Calculated properties

We ran SevenNet-l3i5 (machine-learned potential) on InGaAlN3 in P3m1 and found that its Voigt–Reuss–Hill shear modulus is 75.43 GPa, its VRH-averaged elastic modulus E is 194.4 GPa, its C$_{11}$ is 262.0 GPa, its C$_{12}$ is 111.4 GPa, its C$_{13}$ is 83.79 GPa and its C$_{33}$ is 297.9 GPa.
When alpha-NaFeO2-type SrHfN$_{2}$ is calculated with rev-vdW-DF2, the Voigt–Reuss–Hill shear modulus is 119.9 GPa, the VRH-averaged elastic modulus E is 287.6 GPa, the C$_{11}$ is 325.8 GPa, the C$_{12}$ is 78.08 GPa and the C$_{13}$ is 68.20 GPa.
We ran SevenNet-l3i5 (machine-learned potential) on NiCuAl$_{4}$ in P4/mmm, #123 and found that its Voigt–Reuss–Hill shear modulus is 40.77 GPa, its VRH-averaged elastic modulus E is 108.9 GPa, its C$_{11}$ is 199.1 GPa, its C$_{12}$ is 61.31 GPa, its C$_{13}$ is 84.71 GPa and its C$_{33}$ is 137.6 GPa.
When ordered Ta$_{0.5}$Nb$_{0.5}$C in P4/mmm, #123 is calculated with PET-MAD-S 1.6 (machine-learned potential), the Voigt–Reuss–Hill shear modulus is 134.1 GPa, the VRH-averaged elastic modulus E is 337.9 GPa, the C$_{11}$ is 401.8 GPa, the C$_{12}$ is 231.9 GPa, the C$_{13}$ is 67.75 GPa and the C$_{33}$ is 574.9 GPa.